r²SCAN gives thiospinel MgCr$_2$S$_4$ a magnetic moment of 0.86 μ_B/atom.
r2SCAN+rVV10 gives Ag3TcCl8 in C222 an average Bader volume of Ag of 18.3 Å3, an average Bader volume of Tc of 12.3 Å3 and an average Bader volume of Cl of 27.5 Å3.
r²SCAN predicts that La6RuRhIn2 in R-3 has a CIE L* of 81, a CIELAB red-green coordinate a* of -2, a CIELAB b* of 10 and a CIELAB chroma C* of 10.
r²SCAN predicts that monoclinic Sc$_5$GeSe$_5$ in C2/m has a (ρλ)_max (worst transport axis) of 40.4 ×10⁻¹⁶ Ω m².
r2SCAN+rVV10 gives triclinic C$_{14}$H$_{10}$FNO$_2$ in P$\bar{1}$ a C 2p electron count per atom (filled states) of 2.7, a centroid of the occupied C 2p PDOS (E$_{VBM}$ = 0) of -5.38 eV, a H 1s electron count per atom (filled states) of 0.7, a centroid of the occupied H 1s PDOS (E$_{VBM}$ = 0) of -6.26 eV, an O 2p electron count per atom (filled states) of 4.5 and a centroid of the occupied O 2p PDOS (E$_{VBM}$ = 0) of -4.49 eV.
r²SCAN predicts that orthorhombic HfPd$_6$Zn$_5$ in Cmmm has a density of states at the Fermi level of 0.25 per eV per atom.
HSE06 predicts that C4H9N3O6 in P1 has a calculated VBM–CBM gap of 5.56 eV.
r²SCAN gives Cs2PoOF4 in Cmcm a principal component of the electric field gradient at the fluorine site of 7.08 ×10²¹ V/m² and a (V$_{xx}$ − V$_{yy}$)/V$_{zz}$ at the F site of 0.31.